Calculated properties

PBE0-D3(BJ) on r²SCAN+rVV10 geometries run on amorphous La2Si2O7 network, reaction La-O + H2S → La-SH + H-O of one molecule with one La-O bond, one scissile bond of 2.41 Å picked for a low-energy TS, attacked La centre bearing 7 O, departing O bearing 1 Si and 2 La at 97° and 121° to the scissile bond (remark: barely checked against measurements; a learned potential made the glass; other bonds change too; probably about 0.2 eV too low, to judge by coupled cluster on molecules; the search is unsure in glasses with a metal; includes the molecule's move from another atom, where it may react more easily; the attacked bond doesn't fully break) finished: activation energy E_a from the lowest-energy pre-reaction state at the bond = 0.14 eV
DFT-r2SCAN run on monoclinic hafnium(IV) oxide [P2_1/c], Al–vacancy defect pair (Al_Hf–v_O), at the O site with 3 Hf neighbors (average distance 2.08 Å), spin moment 0 μB in the +1 charge state and 1 μB in the 0 charge state (remark: such barriers missed their lab check, and real ones can be far lower) finished: classical electron-capture energy barrier from the crossing of the configuration-coordinate curves, initial charge +1 = 0.00 eV, Marcus activation energy for electron capture by the defect in charge state +1 = 0.00 eV